{"compound": "K2TeSe3", "space_group": "P21/c", "method": "AMSET without the carriers' screening of phonons (r2SCAN's bands fitted to HSE06's, with spin-orbit coupling)", "mobility of holes at 300 K by AMSET [cm²/(V s)]": 1, "peak power factor with holes at 300 K by AMSET [μW/(cm K²)]": 0.4, "Seebeck coefficient with 10¹⁹ holes per cm³ at 300 K by AMSET [μV/K]": 391, "peak figure of merit with holes at 300 K for an assumed lattice": 0.01, "mobility of holes at 300 K by AMSET along the second-best axis [cm²/(V s)]": 1, "rate at which polar phonons scatter holes in the pure crystal at 300 K [per ps]": 366.8}
{"compound": "Ti5Pb5O14", "space_group": "No. 1", "method": "AMSET without the carriers' screening of phonons (r2SCAN's bands fitted to HSE06's, with spin-orbit coupling)", "mobility of holes at 300 K by AMSET [cm²/(V s)]": 3, "peak power factor with holes at 300 K by AMSET [μW/(cm K²)]": 1.9, "Seebeck coefficient with 10¹⁹ holes per cm³ at 300 K by AMSET [μV/K]": 393, "peak figure of merit with holes at 300 K for an assumed lattice": 0.05, "mobility of holes at 300 K by AMSET along the second-best axis [cm²/(V s)]": 2, "rate at which polar phonons scatter holes in the pure crystal at 300 K [per ps]": 166.1}
{"compound": "wurtzite-stannite CdCu2SiS4", "system": "temperature: 300, bands: hse06, carriers: holes, doping: 19", "method": "AMSET without the carriers' screening of phonons (r2SCAN's bands fitted to HSE06's, with spin-orbit coupling)", "mobility of holes at 300 K by AMSET [cm²/(V s)]": 26, "mobility of holes at 300 K by AMSET along the second-best axis [cm²/(V s)]": 14, "share of polar phonons in the pure crystal's scattering of holes at 300 K [%]": 94, "rate at which polar phonons scatter holes in the pure crystal at 300 K [per ps]": 63.5, "mobility with 10¹⁹ holes per cm³ at 300 K by AMSET [cm²/(V s)]": 15, "conductivity with 10¹⁹ holes per cm³ at 300 K by AMSET [S/cm]": 24}
{"compound": "AlCdSbTe", "space_group": "No. 160", "system": "temperature: 300, carriers: holes, doping: 19", "method": "AMSET in r2SCAN", "mobility of holes at 300 K by AMSET [cm²/(V s)]": 106, "Seebeck coefficient with 10¹⁹ holes per cm³ at 300 K by AMSET [μV/K]": 310, "peak power factor with holes at 300 K by AMSET [μW/(cm K²)]": 25.4}
{"compound": "Cd2ZnTe3", "space_group": "Cc", "method": "AMSET without the carriers' screening of phonons (r2SCAN's bands fitted to HSE06's, with spin-orbit coupling)", "mobility of holes at 300 K by AMSET [cm²/(V s)]": 63, "peak power factor with holes at 300 K by AMSET [μW/(cm K²)]": 7.5, "Seebeck coefficient with 10¹⁹ holes per cm³ at 300 K by AMSET [μV/K]": 271, "peak figure of merit with holes at 300 K for an assumed lattice": 0.19, "mobility of holes at 300 K by AMSET along the second-best axis [cm²/(V s)]": 64, "rate at which polar phonons scatter holes in the pure crystal at 300 K [per ps]": 52.8}
{"compound": "GaZnAgS3", "space_group": "No. 9", "system": "temperature: 300, bands: hse06, carriers: holes, doping: 19", "method": "AMSET without the carriers' screening of phonons (r2SCAN's bands fitted to HSE06's, with spin-orbit coupling)", "mobility of holes at 300 K by AMSET [cm²/(V s)]": 17, "mobility of holes at 300 K by AMSET along the second-best axis [cm²/(V s)]": 8, "share of polar phonons in the pure crystal's scattering of holes at 300 K [%]": 93, "rate at which polar phonons scatter holes in the pure crystal at 300 K [per ps]": 79.0, "mobility with 10¹⁹ holes per cm³ at 300 K by AMSET [cm²/(V s)]": 9, "conductivity with 10¹⁹ holes per cm³ at 300 K by AMSET [S/cm]": 15}
{"compound": "Zn2HgSe3", "space_group": "No. 9", "method": "AMSET without the carriers' screening of phonons (r2SCAN's bands fitted to HSE06's, with spin-orbit coupling)", "mobility of holes at 300 K by AMSET [cm²/(V s)]": 28, "peak power factor with holes at 300 K by AMSET [μW/(cm K²)]": 5.6, "Seebeck coefficient with 10¹⁹ holes per cm³ at 300 K by AMSET [μV/K]": 295, "peak figure of merit with holes at 300 K for an assumed lattice": 0.14, "mobility of holes at 300 K by AMSET along the second-best axis [cm²/(V s)]": 25, "rate at which polar phonons scatter holes in the pure crystal at 300 K [per ps]": 93.0}
{"compound": "Ta2Ni3S8", "space_group": "Pbam", "method": "AMSET without the carriers' screening of phonons (r2SCAN's bands fitted to HSE06's, with spin-orbit coupling)", "mobility of holes at 300 K by AMSET [cm²/(V s)]": 47, "peak power factor with holes at 300 K by AMSET [μW/(cm K²)]": 15.0, "Seebeck coefficient with 10¹⁹ holes per cm³ at 300 K by AMSET [μV/K]": 426, "peak figure of merit with holes at 300 K for an assumed lattice": 0.39, "mobility of holes at 300 K by AMSET along the second-best axis [cm²/(V s)]": 48, "rate at which polar phonons scatter holes in the pure crystal at 300 K [per ps]": 22.2}